compound; case; functional; remark; result
borophosphosilicate glass (BPSG) with 3 B and 2 P atoms per 14 Si atoms (Si₂₈B₆P₄O₇₅ cell); reaction B-O + CH3OH → B-OCH3 + H-O of one molecule with one B-O bond, post-reaction structure for one representative 1.36 Å bond, target B linked to 3 O, leaving-group O linked to 1 B and 1 Si at 124° to that bond; r²SCAN+rVV10; the glass is a bond-switching model; "Bader charge on the attacked B atom 2.42 e; Bader charge of the leaving oxygen -1.45 e; AIM charge on the oxygen atom from the reactant molecule -1.40 e; q_Bader(transferred H) 0.66 e"
borosilicate glass (Si₃₀B₈O₇₂ model, Si:B = 15:4); reaction B-O + HCl → B-Cl + H-O of one molecule with one B-O bond, at the top of the reaction barrier for one typical bond of 1.36 Å, first shell of 3 O around the attacked B and 1 B + 1 Si around the departing O, whose bond angle is 149°; r²SCAN+rVV10; "the glass is a bond-switching model; the attacked bond doesn't fully break"; "Bader charge on the attacked B atom 2.37 e; Bader charge of the leaving oxygen -1.55 e; AIM charge on the chlorine atom from the reactant molecule -0.62 e; q_Bader(transferred H) 0.62 e"